First-principles data

compound & system & method & remark & ¹⁷O quadrupolar coupling constant C_Q [MHz] \\
\hline
low-density non-crystalline InGaZnO4 (mass density 5.24 g/cm³) & O atom (bonded to 1 In, 1 Ga and 2 Zn at 1.84 to 2.18 Å), non-defective cell, melt-quench realization 3 & HSE06 on r²SCAN geometries & such values missed their lab check; a learned potential made the glass & 3.06 \\